Calculated properties

compound	symmetry	case	functional	result
Pt3Au3NiSn	Amm2	same cell size and shape as Pd3Pt3NiSn	DFT-PBEsol	electronic density of states near the Fermi level (within about 0.2 eV) 0.556 states/eV per atom; electron spin polarization in an energy window around EF -17.95 %; maximum site-projected spin moment 0.229 μ_B
B2 W0.5Mo0.5	-	+2% biaxial strain parallel to (001)	optB88-vdW	electronic density of states near the Fermi level (within about 0.2 eV) 0.541 states/eV per atom; Fermi-surface average of vF 6.073 10⁵ m/s; energy relative to the unstrained structure 20.70 meV per atom; direction-averaged in-plane stress σip (positive for tension) 10.24 GPa
SnCd2S2Se	I4mm	+1.5% biaxial strain in the (110) plane, other dimensions held	DFT-HSE06	electronic density of states near the Fermi level (within about 0.2 eV) 0.083 states/eV per atom
Pd2Si	P-62m	+2% biaxial strain in the (10-10) plane, other dimensions held	HISS	electronic density of states near the Fermi level (within about 0.2 eV) 0.160 states/eV per atom; energy relative to the unstrained structure 13.60 meV per atom; direction-averaged in-plane stress σip (positive for tension) 7.377 GPa
Nb3Ga2	P4/mbm	same cell size and shape as Hf3Ga2	DFT-HSE06	electronic density of states near the Fermi level (within about 0.2 eV) 0.378 states/eV per atom
ScPtCuGa	F-43m	-	r2SCAN+SOC	electronic density of states near the Fermi level (within about 0.2 eV) 0.436 states/eV per atom; Fermi-surface average of vF 5.698 10⁵ m/s
Ru2IrO6	P-3m1	-	PBEsol+U	electronic density of states near the Fermi level (within about 0.2 eV) 0.356 states/eV per atom
Nb2MoRu	P4/mmm	-	r2SCAN+rVV10	electronic density of states near the Fermi level (within about 0.2 eV) 0.417 states/eV per atom
CSi4	I41/amd	-	vdW-DF3-opt2	electronic density of states near the Fermi level (within about 0.2 eV) 0.097 states/eV per atom
FeHf2Si2	Immm	-	DFT (LDA)	electronic density of states near the Fermi level (within about 0.2 eV) 0.618 states/eV per atom
RuFe2ZnC	P4/mmm	+2.4% uniaxial strain along [001]	PBEsol+SOC	electronic density of states near the Fermi level (within about 0.2 eV) 0.681 states/eV per atom; maximum site-projected spin moment 1.878 μ_B; maximum absolute site-resolved orbital moment m_orb 0.059 μ_B
Ba2NiAl	R3m	same cell size and shape as Ba2IrAl	DFT-r2SCAN	electronic density of states near the Fermi level (within about 0.2 eV) 1.105 states/eV per atom; Fermi-surface average of vF 2.732 10⁵ m/s; elastic stiffness constant C11 16.49 GPa; elastic stiffness constant C12 20.72 GPa; elastic stiffness constant C13 5.53 GPa; elastic stiffness constant C33 25.15 GPa